DFT results

formula & symmetry & case & experiment & functional & remark & result \\
\hline
Zn4SSe2Te & Pmm2 & - & - & vdW-DF-cx & - & directionally averaged hole effective mass (harmonic mean) 0.266 m0 \\
ordered Sc$_{0.5}$Al$_{0.5}$N & Cm & at the lattice parameters of ScGaN$_2$ & - & RPBE & doubtful & directionally averaged hole effective mass (harmonic mean) 5.046 m0 \\
Al$_2$S$_2$Te & I4$_1$md & at the lattice parameters of Ga$_2$S$_2$Te & - & TPSS & - & directionally averaged hole effective mass (harmonic mean) 1.794 m0 \\
Pb$_7$Bi$_4$Se$_{13}$ & C2/m & ε = +1% along [100], all other strain components zero & - & LDA & - & directionally averaged hole effective mass (harmonic mean) 1.842 m0; strain energy 0.606 meV atom⁻¹; σ$_{uniaxial}$ (tensile > 0) 0.705 GPa \\
ordered Hf$_{0.5}$Ti$_{0.5}$O$_2$ & C2/m & -1.5% axial strain in the [010] direction & - & GGA-PBE & doubtful & directionally averaged hole effective mass (harmonic mean) 2.931 m0 \\
ordered InCl$_{0.5}$I$_{0.5}$ & Amm2 & - & - & LDA (VWN) & - & directionally averaged hole effective mass (harmonic mean) 0.322 m0 \\
K2TaSbO6 & P4/mmm & at 4 GPa & - & GGA-PBEsol & doubtful & directionally averaged hole effective mass (harmonic mean) 1.171 m0 \\
Al5P3As2 & Imm2 & - & - & GGA-PBEsol & - & directionally averaged hole effective mass (harmonic mean) 0.408 m0; Voigt–Reuss–Hill shear modulus 43.20 GPa; E$_{VRH}$ 110.0 GPa; Poisson's ratio (Hill) 0.273; Vickers hardness (empirical model) 6.523 GPa \\
ZnTeO$_4$ & F$\bar{4}$3m & - & - & GGA-PBE & doubtful & directionally averaged hole effective mass (harmonic mean) 4.998 m0 \\
CuAlCl$_4$ & P2/m & - & - & r²SCAN & doubtful & directionally averaged hole effective mass (harmonic mean) 4.955 m0 \\
InGaAl2N4 & P-42m & -0.8% uniaxial strain along [001] & - & LDA & - & directionally averaged hole effective mass (harmonic mean) 0.492 m0 \\
ScLiZr2O6 & I-42m & - & - & GGA-PBEsol & - & directionally averaged hole effective mass (harmonic mean) 1.259 m0 \\
SrPbSn$_2$O$_6$ & I$\bar{4}$2m & -0.5% axial strain in the [110] direction & - & GGA-PBE & - & directionally averaged hole effective mass (harmonic mean) 1.474 m0; strain energy 0.244 meV atom⁻¹; σ$_{uniaxial}$ (tensile > 0) -0.936 GPa \\
ordered Li$_2$Zr$_{0.5}$Ti$_{0.5}$SiO$_5$ & P4mm & - & - & RPBE & - & directionally averaged hole effective mass (harmonic mean) 1.614 m0 \\
GaB$_7$N$_8$ & Imm2 & - & - & r2SCAN+D3(BJ) & - & directionally averaged hole effective mass (harmonic mean) 0.784 m0 \\
Sc$_2$InN$_3$ & P$\bar{3}$m1 & - & - & WC & - & directionally averaged hole effective mass (harmonic mean) 0.405 m0 \\
cubic CsGeCl$_3$ & Pm$\bar{3}$m & - & - & GGA-PBEsol & - & directionally averaged hole effective mass (harmonic mean) 0.055 m0 \\
cubic LaAlO3 & Pm-3m & - & - & PBE+D3(BJ) & doubtful & directionally averaged hole effective mass (harmonic mean) 0.852 m0 \\
Ti$_4$Pt$_3$NiGe$_4$ & R3m & biaxially strained by +3% in the (0001) plane, cell otherwise fixed & - & mBJ & - & directionally averaged hole effective mass (harmonic mean) 0.755 m0 \\
1T-HfSe2 & P-3m1 & - & - & r²SCAN & - & directionally averaged hole effective mass (harmonic mean) 0.325 m0 \\
3C-SiC & F-43m & -1% uniaxial strain along [001] & unstrained SiC (3C, F-43m): hole mass 0.45 m_e & PBE+D3(BJ) & - & directionally averaged hole effective mass (harmonic mean) 0.494 m0; strain energy 1.161 meV atom⁻¹; σ$_{uniaxial}$ (tensile > 0) -3.154 GPa \\
ordered TiS$_{0.5}$Se$_{1.5}$ & - & nanosheet, at the lattice parameters of Sn$_2$SSe$_3$ & - & GGA-PBEsol & - & directionally averaged hole effective mass (harmonic mean) 0.241 m0 \\
Ga$_3$As$_3$H$_2$ & - & nanosheet, at the lattice parameters of Ga$_3$P$_3$H$_2$ & - & GGA-PBE & - & directionally averaged hole effective mass (harmonic mean) 0.158 m0 \\
ordered In$_{0.5}$Ga$_{0.5}$Se & P$\bar{6}$m2 & -0.8% (0001) biaxial strain & - & PBEsol+D3(BJ) & - & directionally averaged hole effective mass (harmonic mean) 0.225 m0 \\
Sr$_2$HfSnO$_6$ & C2/m & - & - & GGA-PBEsol & - & directionally averaged hole effective mass (harmonic mean) 1.986 m0 \\
WMo3S8 & P-6m2 & - & - & WC & - & directionally averaged hole effective mass (harmonic mean) 0.720 m0 \\
TiSiO$_4$ & P2 & - & - & LAK & doubtful & directionally averaged hole effective mass (harmonic mean) 2.232 m0 \\
Ge2SSe & P21/m & -2.4% uniaxial strain along [100], other dimensions held & - & rev-vdW-DF2 & - & directionally averaged hole effective mass (harmonic mean) 0.498 m0; strain energy 1.906 meV atom⁻¹; σ$_{uniaxial}$ (tensile > 0) -1.051 GPa \\
Ti$_3$GeO$_8$ & Cm & -3% (100) biaxial strain & - & GGA-PBEsol & doubtful & directionally averaged hole effective mass (harmonic mean) 2.646 m0; strain energy 18.29 meV atom⁻¹ \\
Cs2Pb2Cl3IBr2 & Pmm2 & +2% biaxial strain in the (001) plane & - & GGA-PBE & - & directionally averaged hole effective mass (harmonic mean) 0.177 m0 \\
HfSi$_2$N$_4$ & R3m & at the lattice parameters of GeSi$_2$N$_4$ & - & GGA-PBEsol & - & directionally averaged hole effective mass (harmonic mean) 0.931 m0 \\
GaBN2 & R3m & at 10 GPa & - & GGA-PBEsol & - & directionally averaged hole effective mass (harmonic mean) 0.605 m0 \\